Relaxed structures from a DFT study of a Ge vacancy near the interface of pseudomorphic Ge on Si(001)

They can include metastable forms and reference structures, such as a clean host or a free molecule. Learned potentials proposed many of the starting structures, and made any amorphous part.

A periodic cell (Ge119Si120, charge -4), relaxed in r2SCAN:
239
Lattice="12.174 0 0 0 12.174 0 0 0 33.8162" pbc="T T T"
Ge 7.91 0.612 0.719
Ge 11.563 1.828 0.718
Ge 3.041 3.046 0.72
Ge 6.694 4.265 0.718
Ge 10.345 5.481 0.722
Ge 1.824 6.695 0.717
Ge 5.476 7.915 0.72
Ge 9.128 9.133 0.718
Ge 0.607 10.35 0.719
Ge 4.259 11.567 0.715
Ge 12.172 0.002 2.186
Ge 3.652 1.219 2.185
Ge 7.303 2.44 2.186
Ge 10.954 3.653 2.187
Ge 2.431 4.872 2.19
Ge 6.086 6.089 2.19
Ge 9.737 7.309 2.189
Ge 1.214 8.521 2.185
Ge 4.865 9.742 2.186
Ge 8.518 10.959 2.185
Ge 1.827 0.611 3.644
Ge 5.477 1.833 3.645
Ge 9.129 3.046 3.649
Ge 0.604 4.263 3.649
Ge 4.259 5.481 3.648
Ge 7.913 6.699 3.65
Ge 11.564 7.918 3.649
Ge 3.039 9.13 3.645
Ge 6.691 10.351 3.644
Ge 10.345 11.568 3.643
Ge 6.088 0.006 5.103
Ge 9.74 1.215 5.109
Ge 1.218 2.435 5.108
Ge 4.866 3.655 5.11
Ge 8.522 4.872 5.112
Ge 12.172 6.09 5.111
Ge 3.653 7.307 5.11
Ge 7.302 8.527 5.109
Ge 10.955 9.748 5.109
Ge 2.43 10.955 5.104
Ge 7.916 0.603 6.57
Ge 11.568 1.824 6.57
Ge 3.04 3.05 6.575
Ge 6.695 4.263 6.571
Ge 10.348 5.481 6.576
Ge 1.826 6.699 6.571
Ge 5.481 7.912 6.574
Ge 9.13 9.136 6.571
Ge 0.604 10.361 6.574
Ge 4.26 11.568 6.557
Ge 3.648 1.212 8.024
Ge 7.309 2.429 8.024
Ge 10.96 3.648 8.033
Ge 2.438 4.878 8.04
Ge 6.085 6.082 8.039
Ge 9.741 7.313 8.035
Ge 1.214 8.532 8.025
Ge 4.873 9.749 8.024
Ge 8.516 10.953 8.045
Ge 0.007 0.011 8.05
Ge 1.835 0.636 9.517
Ge 5.482 1.808 9.473
Ge 9.132 3.041 9.491
Ge 0.607 4.268 9.5
Ge 4.262 5.481 9.51
Ge 7.918 6.693 9.498
Ge 11.57 7.917 9.497
Ge 3.041 9.153 9.473
Ge 6.69 10.33 9.511
Ge 10.348 11.567 9.504
Ge 4.89 3.621 10.935
Ge 3.633 7.338 10.935
Ge 9.755 1.228 10.965
Ge 1.268 2.481 10.991
Ge 8.528 4.863 10.956
Ge 0.009 6.096 10.965
Ge 7.264 8.488 10.981
Ge 10.944 9.732 10.965
Ge 2.436 10.966 10.96
Ge 6.086 12.168 10.959
Ge 7.919 0.619 12.419
Ge 11.597 1.853 12.421
Ge 6.685 4.296 12.411
Ge 10.352 5.48 12.421
Ge 1.857 6.652 12.429
Ge 9.102 9.108 12.421
Ge 0.605 10.34 12.42
Ge 4.26 11.569 12.435
Ge 3.084 3.16 12.477
Ge 5.448 7.818 12.459
Ge 0.022 0.009 13.869
Ge 3.707 1.271 13.871
Ge 7.326 2.462 13.862
Ge 11.102 3.707 13.892
Ge 9.598 7.25 13.89
Ge 1.195 8.493 13.861
Ge 4.816 9.691 13.869
Ge 8.499 10.949 13.87
Ge 2.921 5.109 14.01
Ge 5.639 5.863 13.961
Ge 1.87 0.616 15.318
Ge 9.196 3.085 15.303
Ge 0.861 4.35 15.297
Ge 7.664 6.609 15.288
Ge 11.503 7.867 15.306
Ge 6.652 10.344 15.318
Ge 10.349 11.564 15.309
Ge 5.48 1.98 15.386
Ge 3.042 8.981 15.382
Ge 4.794 4.045 16.6
Ge 3.706 6.908 16.598
Ge 6.072 0.046 16.745
Ge 2.451 10.911 16.744
Ge 9.756 1.235 16.764
Ge 1.292 2.469 16.777
Ge 8.475 4.867 16.782
Ge 0.036 6.082 16.79
Ge 7.228 8.484 16.772
Ge 10.938 9.718 16.764
Si 11.599 1.846 18.148
Si 3.154 3.097 18.13
Si 10.34 5.479 18.144
Si 5.364 7.851 18.12
Si 9.095 9.105 18.148
Si 7.912 0.612 18.158
Si 6.626 4.22 18.155
Si 1.887 6.727 18.161
Si 0.61 10.34 18.155
Si 4.261 11.564 18.164
Si 0.009 0.004 19.502
Si 3.66 1.24 19.497
Si 7.301 2.435 19.518
Si 10.953 3.656 19.511
Si 2.432 4.87 19.508
Si 6.086 6.079 19.504
Si 9.737 7.297 19.514
Si 1.218 8.517 19.518
Si 4.861 9.707 19.49
Si 8.512 10.946 19.503
Si 1.839 0.614 20.864
Si 5.48 1.814 20.88
Si 9.13 3.037 20.873
Si 0.612 4.262 20.872
Si 4.261 5.475 20.871
Si 7.904 6.693 20.872
Si 11.564 7.915 20.875
Si 3.041 9.137 20.877
Si 6.682 10.335 20.863
Si 10.347 11.562 20.86
Si 9.741 1.212 22.233
Si 1.213 2.432 22.232
Si 4.869 3.649 22.234
Si 8.521 4.867 22.233
Si 12.172 6.086 22.234
Si 3.651 7.302 22.233
Si 7.305 8.52 22.234
Si 10.952 9.74 22.234
Si 2.436 10.962 22.236
Si 6.085 12.162 22.236
Si 7.912 0.603 23.593
Si 11.567 1.819 23.597
Si 3.042 3.041 23.593
Si 6.695 4.258 23.595
Si 10.346 5.478 23.595
Si 1.826 6.695 23.595
Si 5.476 7.914 23.595
Si 9.127 9.135 23.599
Si 0.608 10.348 23.594
Si 4.26 11.564 23.601
Si 3.65 1.217 24.959
Si 7.305 2.431 24.956
Si 10.955 3.649 24.954
Si 2.433 4.867 24.956
Si 6.086 6.086 24.956
Si 9.737 7.305 24.957
Si 1.214 8.52 24.956
Si 4.868 9.736 24.961
Si 8.519 10.956 24.962
Si 0 12.17 24.962
Si 1.826 0.607 26.323
Si 5.478 1.826 26.321
Si 9.131 3.042 26.32
Si 0.607 4.259 26.319
Si 4.26 5.478 26.32
Si 7.911 6.696 26.32
Si 11.564 7.913 26.321
Si 3.04 9.129 26.321
Si 6.693 10.349 26.325
Si 10.347 11.564 26.323
Si 6.084 0 27.684
Si 9.738 1.216 27.684
Si 1.216 2.434 27.683
Si 4.869 3.652 27.682
Si 8.521 4.869 27.68
Si 12.172 6.085 27.682
Si 3.649 7.303 27.682
Si 7.302 8.521 27.684
Si 10.955 9.737 27.684
Si 2.434 10.954 27.685
Si 7.911 0.61 29.045
Si 11.564 1.827 29.045
Si 3.042 3.044 29.044
Si 6.695 4.262 29.044
Si 10.346 5.479 29.044
Si 1.824 6.695 29.044
Si 5.475 7.913 29.044
Si 9.129 9.13 29.045
Si 0.607 10.348 29.046
Si 4.259 11.566 29.047
Si 12.171 0 30.408
Si 3.649 1.218 30.409
Si 7.302 2.436 30.409
Si 10.954 3.653 30.408
Si 2.432 4.87 30.408
Si 6.085 6.087 30.408
Si 9.736 7.304 30.409
Si 1.215 8.521 30.409
Si 4.867 9.739 30.41
Si 8.519 10.957 30.408
Si 1.823 0.611 31.773
Si 5.476 1.828 31.773
Si 9.128 3.046 31.773
Si 0.606 4.262 31.772
Si 4.259 5.479 31.772
Si 7.91 6.697 31.773
Si 11.562 7.914 31.773
Si 3.041 9.131 31.774
Si 6.694 10.349 31.773
Si 10.345 11.567 31.772
Si 6.085 0.001 33.127
Si 9.736 1.218 33.128
Si 1.215 2.437 33.129
Si 4.867 3.654 33.129
Si 8.52 4.872 33.129
Si 12.171 6.087 33.129
Si 3.651 7.304 33.129
Si 7.301 8.522 33.129
Si 10.954 9.741 33.128
Si 2.432 10.957 33.127

A periodic cell (Ge119Si120, charge -3, net moment 1 μB), relaxed in r2SCAN:
239
Lattice="12.174 0 0 0 12.174 0 0 0 33.8162" pbc="T T T"
Ge 7.91 0.611 0.718
Ge 11.563 1.827 0.718
Ge 3.042 3.046 0.719
Ge 6.695 4.264 0.719
Ge 10.346 5.48 0.721
Ge 1.824 6.695 0.719
Ge 5.477 7.914 0.719
Ge 9.129 9.131 0.718
Ge 0.607 10.349 0.719
Ge 4.259 11.566 0.717
Ge -0.001 0.002 2.184
Ge 3.651 1.219 2.185
Ge 7.304 2.438 2.186
Ge 10.954 3.652 2.187
Ge 2.432 4.87 2.188
Ge 6.086 6.089 2.188
Ge 9.738 7.307 2.188
Ge 1.214 8.521 2.185
Ge 4.867 9.74 2.185
Ge 8.519 10.958 2.183
Ge 1.825 0.611 3.643
Ge 5.477 1.831 3.643
Ge 9.129 3.044 3.649
Ge 0.605 4.261 3.647
Ge 4.259 5.48 3.647
Ge 7.913 6.699 3.647
Ge 11.564 7.916 3.649
Ge 3.04 9.129 3.643
Ge 6.693 10.349 3.643
Ge 10.345 11.567 3.641
Ge 6.088 0.004 5.101
Ge 9.739 1.213 5.108
Ge 1.215 2.435 5.108
Ge 4.867 3.653 5.109
Ge 8.521 4.871 5.109
Ge 12.172 6.088 5.109
Ge 3.652 7.306 5.109
Ge 7.303 8.525 5.109
Ge 10.954 9.747 5.108
Ge 2.43 10.955 5.102
Ge 7.915 0.599 6.569
Ge 11.565 1.824 6.572
Ge 3.039 3.048 6.571
Ge 6.695 4.261 6.57
Ge 10.347 5.48 6.573
Ge 1.824 6.697 6.57
Ge 5.48 7.911 6.572
Ge 9.129 9.135 6.571
Ge 0.603 10.36 6.57
Ge 4.26 11.566 6.554
Ge 0.006 0.009 8.048
Ge 3.647 1.21 8.02
Ge 7.309 2.427 8.022
Ge 10.954 3.65 8.033
Ge 2.438 4.876 8.037
Ge 6.082 6.082 8.037
Ge 9.741 7.309 8.033
Ge 1.211 8.532 8.022
Ge 4.872 9.749 8.02
Ge 8.515 10.951 8.046
Ge 1.834 0.633 9.512
Ge 5.482 1.803 9.467
Ge 9.127 3.041 9.494
Ge 0.605 4.268 9.496
Ge 4.26 5.479 9.508
Ge 7.916 6.691 9.495
Ge 11.569 7.917 9.496
Ge 3.038 9.156 9.468
Ge 6.687 10.327 9.511
Ge 10.347 11.566 9.504
Ge 4.888 3.616 10.928
Ge 3.632 7.342 10.928
Ge 9.754 1.227 10.965
Ge 1.26 2.478 10.983
Ge 8.518 4.864 10.959
Ge 0.006 6.094 10.962
Ge 7.262 8.483 10.98
Ge 10.941 9.73 10.965
Ge 2.434 10.966 10.958
Ge 6.086 12.167 10.957
Ge 7.918 0.618 12.419
Ge 11.597 1.851 12.42
Ge 6.673 4.29 12.416
Ge 10.348 5.479 12.419
Ge 1.853 6.665 12.421
Ge 9.098 9.107 12.42
Ge 0.603 10.339 12.419
Ge 4.26 11.566 12.431
Ge 3.083 3.144 12.465
Ge 5.441 7.817 12.46
Ge 0.022 0.009 13.87
Ge 3.71 1.267 13.871
Ge 7.33 2.461 13.865
Ge 11.107 3.711 13.888
Ge 9.588 7.246 13.887
Ge 1.19 8.495 13.865
Ge 4.812 9.691 13.87
Ge 8.498 10.948 13.87
Ge 2.913 5.099 13.975
Ge 5.617 5.86 13.963
Ge 1.872 0.612 15.317
Ge 9.202 3.088 15.305
Ge 0.871 4.35 15.297
Ge 7.651 6.607 15.295
Ge 11.494 7.868 15.306
Ge 6.65 10.345 15.317
Ge 10.348 11.565 15.309
Ge 5.481 1.979 15.387
Ge 3.041 8.977 15.386
Ge 4.804 4.047 16.602
Ge 3.711 6.911 16.606
Ge 6.072 0.046 16.747
Ge 2.45 10.91 16.746
Ge 9.759 1.236 16.764
Ge 1.297 2.468 16.776
Ge 8.477 4.869 16.784
Ge 0.041 6.086 16.786
Ge 7.224 8.488 16.775
Ge 10.936 9.72 16.764
Si 11.601 1.848 18.149
Si 3.157 3.102 18.128
Si 10.346 5.479 18.143
Si 5.364 7.855 18.127
Si 9.094 9.108 18.149
Si 7.913 0.614 18.158
Si 6.631 4.224 18.161
Si 1.886 6.732 18.164
Si 0.609 10.342 18.157
Si 4.261 11.565 18.165
Si 0.009 0.007 19.504
Si 3.662 1.243 19.496
Si 7.303 2.436 19.521
Si 10.955 3.657 19.512
Si 2.432 4.873 19.509
Si 6.088 6.082 19.507
Si 9.739 7.299 19.513
Si 1.217 8.521 19.522
Si 4.86 9.712 19.495
Si 8.512 10.949 19.504
Si 1.839 0.617 20.864
Si 5.481 1.816 20.881
Si 9.131 3.039 20.876
Si 0.613 4.263 20.872
Si 4.261 5.478 20.872
Si 7.907 6.694 20.872
Si 11.563 7.918 20.877
Si 3.04 9.139 20.88
Si 6.682 10.338 20.865
Si 10.348 11.565 20.862
Si 9.742 1.214 22.235
Si 1.214 2.434 22.233
Si 4.87 3.651 22.234
Si 8.522 4.869 22.234
Si 12.172 6.087 22.235
Si 3.651 7.304 22.234
Si 7.306 8.522 22.234
Si 10.952 9.742 22.236
Si 2.435 10.965 22.237
Si 6.086 12.165 22.238
Si 7.913 0.606 23.596
Si 11.567 1.82 23.599
Si 3.043 3.042 23.594
Si 6.695 4.259 23.596
Si 10.347 5.479 23.597
Si 1.826 6.697 23.596
Si 5.477 7.914 23.595
Si 9.127 9.136 23.6
Si 0.608 10.351 23.596
Si 4.26 11.565 23.602
Si 3.651 1.218 24.96
Si 7.306 2.434 24.958
Si 10.956 3.65 24.957
Si 2.434 4.869 24.957
Si 6.086 6.087 24.957
Si 9.738 7.306 24.958
Si 1.215 8.522 24.957
Si 4.869 9.738 24.961
Si 8.519 10.958 24.964
Si 0 12.171 24.964
Si 1.827 0.608 26.324
Si 5.479 1.827 26.321
Si 9.131 3.043 26.321
Si 0.608 4.26 26.32
Si 4.26 5.478 26.32
Si 7.912 6.697 26.32
Si 11.564 7.914 26.321
Si 3.041 9.13 26.321
Si 6.693 10.349 26.325
Si 10.347 11.565 26.325
Si 6.085 0.001 27.685
Si 9.739 1.218 27.685
Si 1.216 2.435 27.684
Si 4.87 3.653 27.683
Si 8.521 4.87 27.682
Si -0.001 6.086 27.683
Si 3.65 7.304 27.683
Si 7.303 8.521 27.684
Si 10.955 9.738 27.685
Si 2.435 10.955 27.686
Si 7.912 0.61 29.046
Si 11.564 1.827 29.046
Si 3.043 3.044 29.045
Si 6.695 4.262 29.045
Si 10.347 5.479 29.045
Si 1.825 6.695 29.045
Si 5.476 7.914 29.045
Si 9.129 9.13 29.046
Si 0.608 10.348 29.047
Si 4.26 11.566 29.048
Si 12.172 0 30.409
Si 3.65 1.218 30.41
Si 7.303 2.436 30.409
Si 10.955 3.653 30.408
Si 2.433 4.87 30.409
Si 6.085 6.088 30.408
Si 9.738 7.305 30.409
Si 1.216 8.521 30.409
Si 4.868 9.739 30.41
Si 8.52 10.957 30.408
Si 1.824 0.61 31.773
Si 5.476 1.828 31.773
Si 9.129 3.046 31.773
Si 0.607 4.262 31.772
Si 4.26 5.479 31.772
Si 7.911 6.697 31.772
Si 11.564 7.913 31.773
Si 3.042 9.131 31.773
Si 6.695 10.349 31.773
Si 10.346 11.566 31.772
Si 6.085 0.001 33.128
Si 9.737 1.218 33.128
Si 1.216 2.436 33.129
Si 4.868 3.654 33.13
Si 8.52 4.872 33.129
Si 12.172 6.087 33.13
Si 3.651 7.304 33.13
Si 7.303 8.522 33.129
Si 10.955 9.74 33.128
Si 2.433 10.957 33.129

A periodic cell (Ge119Si120, charge -2, net moment 2 μB), relaxed in r2SCAN:
239
Lattice="12.174 0 0 0 12.174 0 0 0 33.8162" pbc="T T T"
Ge 7.911 0.611 0.718
Ge 11.564 1.827 0.718
Ge 3.043 3.045 0.72
Ge 6.695 4.263 0.719
Ge 10.347 5.479 0.72
Ge 1.825 6.694 0.718
Ge 5.476 7.914 0.72
Ge 9.129 9.131 0.718
Ge 0.608 10.348 0.718
Ge 4.26 11.566 0.717
Ge 0.001 0 2.182
Ge 3.653 1.218 2.184
Ge 7.304 2.438 2.184
Ge 10.956 3.653 2.184
Ge 2.434 4.87 2.187
Ge 6.086 6.088 2.187
Ge 9.738 7.306 2.184
Ge 1.216 8.521 2.183
Ge 4.867 9.74 2.185
Ge 8.519 10.958 2.181
Ge 1.827 0.609 3.641
Ge 5.479 1.829 3.643
Ge 9.131 3.045 3.643
Ge 0.607 4.26 3.644
Ge 4.26 5.479 3.646
Ge 7.913 6.698 3.644
Ge 11.565 7.913 3.643
Ge 3.041 9.129 3.643
Ge 6.694 10.349 3.642
Ge 10.347 11.566 3.637
Ge 6.09 0.003 5.102
Ge 9.742 1.215 5.1
Ge 1.218 2.433 5.105
Ge 4.868 3.652 5.108
Ge 8.521 4.87 5.105
Ge 0.001 6.088 5.105
Ge 3.654 7.306 5.108
Ge 7.305 8.525 5.106
Ge 10.954 9.744 5.1
Ge 2.431 10.955 5.101
Ge 7.921 0.603 6.562
Ge 11.565 1.822 6.565
Ge 3.04 3.046 6.569
Ge 6.697 4.26 6.567
Ge 10.348 5.479 6.565
Ge 1.825 6.698 6.567
Ge 5.482 7.911 6.568
Ge 9.133 9.135 6.566
Ge 0.602 10.355 6.563
Ge 4.261 11.566 6.555
Ge -0.001 0.003 8.037
Ge 3.648 1.21 8.02
Ge 7.31 2.426 8.02
Ge 10.951 3.648 8.023
Ge 2.436 4.875 8.032
Ge 6.086 6.083 8.031
Ge 9.748 7.309 8.025
Ge 1.213 8.532 8.021
Ge 4.874 9.747 8.02
Ge 8.524 10.956 8.036
Ge 1.827 0.62 9.498
Ge 5.482 1.808 9.469
Ge 9.128 3.043 9.49
Ge 0.599 4.264 9.484
Ge 4.262 5.479 9.499
Ge 7.923 6.694 9.483
Ge 11.572 7.913 9.494
Ge 3.041 9.149 9.47
Ge 6.695 10.339 9.495
Ge 10.348 11.566 9.505
Ge 4.886 3.623 10.928
Ge 3.637 7.333 10.929
Ge 9.743 1.227 10.965
Ge 1.239 2.459 10.957
Ge 8.518 4.869 10.952
Ge 0.012 6.087 10.958
Ge 7.287 8.502 10.954
Ge 10.954 9.73 10.965
Ge 2.437 10.963 10.954
Ge 6.085 12.168 10.955
Ge 7.904 0.633 12.421
Ge 11.588 1.84 12.416
Ge 3.055 3.118 12.423
Ge 6.665 4.327 12.409
Ge 10.349 5.479 12.413
Ge 1.867 6.622 12.419
Ge 5.472 7.844 12.417
Ge 9.108 9.118 12.416
Ge 0.619 10.323 12.422
Ge 4.26 11.565 12.43
Ge 3.685 1.266 13.857
Ge 7.31 2.495 13.856
Ge 11.079 3.697 13.884
Ge 5.642 5.935 13.945
Ge 9.615 7.26 13.883
Ge 1.209 8.459 13.856
Ge 4.837 9.691 13.856
Ge 8.498 10.961 13.866
Ge 0.022 12.169 13.865
Ge 2.897 5.02 13.966
Ge 1.875 0.573 15.316
Ge 9.179 3.093 15.303
Ge 0.843 4.318 15.275
Ge 7.676 6.643 15.271
Ge 11.515 7.861 15.305
Ge 6.645 10.386 15.317
Ge 10.347 11.565 15.309
Ge 5.439 2.046 15.354
Ge 3.081 8.912 15.353
Ge 6.049 0.105 16.741
Ge 4.736 4.067 16.691
Ge 3.775 6.894 16.697
Ge 2.471 10.853 16.741
Ge 9.745 1.239 16.76
Ge 1.273 2.438 16.769
Ge 8.474 4.895 16.771
Ge 0.04 6.059 16.776
Ge 7.246 8.518 16.768
Ge 10.948 9.718 16.76
Si 11.587 1.838 18.149
Si 10.342 5.48 18.144
Si 7.902 0.628 18.155
Si 3.098 3.08 18.166
Si 6.636 4.265 18.163
Si 1.878 6.69 18.168
Si 5.419 7.879 18.165
Si 9.106 9.118 18.151
Si 0.617 10.329 18.154
Si 4.26 11.566 18.159
Si 3.652 1.227 19.509
Si 7.288 2.449 19.515
Si 10.948 3.654 19.512
Si 2.413 4.86 19.543
Si 6.104 6.096 19.54
Si 9.742 7.303 19.515
Si 1.229 8.508 19.515
Si 4.867 9.73 19.509
Si 8.51 10.959 19.501
Si 0.009 12.172 19.501
Si 1.828 0.613 20.873
Si 5.476 1.818 20.882
Si 9.122 3.043 20.874
Si 0.591 4.259 20.894
Si 4.259 5.478 20.88
Si 7.924 6.7 20.894
Si 11.57 7.914 20.875
Si 3.043 9.139 20.881
Si 6.691 10.345 20.874
Si 10.346 11.565 20.86
Si 9.737 1.215 22.232
Si 1.207 2.43 22.243
Si 4.867 3.651 22.24
Si 8.526 4.868 22.246
Si 12.165 6.09 22.247
Si 3.652 7.306 22.24
Si 7.31 8.528 22.245
Si 10.953 9.742 22.232
Si 2.432 10.962 22.241
Si 6.087 12.17 22.242
Si 7.913 0.607 23.6
Si 11.56 1.819 23.604
Si 3.039 3.042 23.599
Si 6.695 4.259 23.601
Si 10.345 5.479 23.611
Si 1.824 6.698 23.601
Si 5.478 7.916 23.6
Si 9.133 9.138 23.605
Si 0.604 10.35 23.599
Si 4.259 11.566 23.603
Si 3.65 1.218 24.963
Si 7.306 2.434 24.962
Si 10.956 3.65 24.965
Si 2.432 4.87 24.962
Si 6.086 6.088 24.961
Si 9.736 7.308 24.967
Si 1.213 8.523 24.961
Si 4.868 9.74 24.965
Si 8.522 10.96 24.968
Si 12.17 12.171 24.967
Si 1.825 0.608 26.326
Si 5.478 1.827 26.323
Si 9.13 3.043 26.326
Si 0.608 4.26 26.325
Si 4.259 5.479 26.323
Si 7.909 6.698 26.326
Si 11.563 7.914 26.327
Si 3.04 9.131 26.323
Si 6.694 10.35 26.326
Si 10.346 11.566 26.33
Si 6.085 0.001 27.687
Si 9.738 1.219 27.69
Si 1.217 2.435 27.688
Si 4.869 3.653 27.685
Si 8.52 4.871 27.686
Si 12.172 6.087 27.687
Si 3.649 7.305 27.685
Si 7.301 8.523 27.688
Si 10.955 9.739 27.69
Si 2.433 10.956 27.688
Si 7.911 0.61 29.049
Si 11.565 1.827 29.05
Si 3.043 3.044 29.048
Si 6.695 4.262 29.047
Si 10.346 5.479 29.048
Si 1.824 6.696 29.048
Si 5.475 7.914 29.048
Si 9.128 9.131 29.049
Si 0.608 10.348 29.05
Si 4.259 11.566 29.049
Si -0.001 0.001 30.411
Si 3.651 1.218 30.41
Si 7.303 2.436 30.411
Si 10.955 3.653 30.41
Si 2.434 4.87 30.41
Si 6.085 6.088 30.409
Si 9.737 7.305 30.411
Si 1.216 8.522 30.41
Si 4.868 9.739 30.411
Si 8.52 10.957 30.41
Si 1.825 0.61 31.773
Si 5.477 1.827 31.773
Si 9.129 3.045 31.773
Si 0.608 4.262 31.773
Si 4.26 5.479 31.772
Si 7.911 6.696 31.773
Si 11.564 7.914 31.773
Si 3.042 9.131 31.773
Si 6.694 10.348 31.773
Si 10.346 11.566 31.773
Si 6.086 0.001 33.129
Si 9.738 1.218 33.13
Si 1.217 2.436 33.13
Si 4.868 3.654 33.13
Si 8.521 4.871 33.13
Si 12.172 6.088 33.13
Si 3.651 7.304 33.13
Si 7.302 8.522 33.13
Si 10.956 9.74 33.129
Si 2.434 10.957 33.129
